DFT results

We ran LDA on SnGeSi2O8 (No. 1) (remark: doubtful: it includes the strain energy of another functional's geometry) and found that its energy of mixing from GeSiO4 and SnSiO4 in the Cc structure is 5.008 meV/atom.